[r²SCAN with HSE06's shift] amorphous silicon boron barium titanium oxide (Si0.61B0.26Ba0.07Ti0.06O1.8) (remark: a learned potential made the glass): calculated Tauc gap = 5.190 eV, optical constant n at 633 nm = 1.528
[DFT (r2SCAN)] amorphous Ni-W-N (36 at.% W and 12 at.% N, balance Ni) (remark: a learned potential made the glass): constant-volume specific heat (harmonic approximation, 500 K) = 0.243 J g⁻¹ K⁻¹, constant-volume specific heat (harmonic approximation, 600 K) = 0.246 J g⁻¹ K⁻¹
[r²SCAN+rVV10] amorphous zirconium bismuth titanium oxide (Zr0.5Bi0.25Ti0.25O1.875) (remark: a learned potential made the glass): Cahill-Pohl minimum thermal conductivity at room temperature = 0.91 W/(m·K), Cahill minimum lattice thermal conductivity κ_min at high temperature = 1.0 W/(m·K), longitudinal speed of sound = 4.93 km s⁻¹, shear wave velocity = 2.61 km s⁻¹
[r²SCAN+rVV10] amorphous Se-Ge-S (28 at.% Ge and 10 at.% S, balance Se) (remark: a learned potential made the glass; this method failed its lab check; its conductivities tend to be low): harmonic (Allen-Feldman) thermal conductivity at 600 K = 0.140 W/(m·K)
[hybrid DFT (HSE06)] amorphous Si2N2O, substitutional Pt on the Si site (PtSi), mean over sites (remark: this method failed its lab check in oxides; a learned potential made the glass): (0/1-) CTL above the VBM = 1.71 eV, (0/1-) CTL below the CBM = 2.97 eV, (1-/2-) CTL above the VBM = 2.60 eV, (1-/2-) CTL below the CBM = 2.09 eV
[r²SCAN with HSE06's shift] amorphous As45S34Se21 (remark: a learned potential made the glass): optical constant n at 1550 nm = 2.655
[hybrid DFT (HSE06)] amorphous Ta2O5, B on Ta's site, mean over sites (remark: this method failed its lab check; a learned potential made the glass; the carrier often lies away from the defect): (1-/2-) CTL above the VBM = 1.21 eV, (1-/2-) CTL below the CBM = 3.67 eV
[r²SCAN+rVV10] amorphous tantalum lanthanum niobium hafnium oxide (Ta0.55La0.18Nb0.16Hf0.11O2.265) (remark: a learned potential made the glass): high-frequency dielectric constant ε∞ = 4.30, static dielectric constant = 21.4